Computed values

| crystal | space group | system | theory | minimum Ca–N interatomic distance in charge state 0 [Å] | Δr(Ca) from the lattice site, q = 0 [Å] | minimum Ca–N interatomic distance in charge state -1 [Å] | Δr(Ca) from the lattice site, q = -1 [Å] |
|---|---|---|---|---|---|---|---|
| ordered Sc0.125Al0.875N | Cm | Ca atom occupying an Al lattice site, chemically ordered alloy, 2a site, 4 N neighbors, mean bond length 1.91 Å | r2SCAN meta-GGA | 2.19 | 0.12 | 2.21 | 0.03 |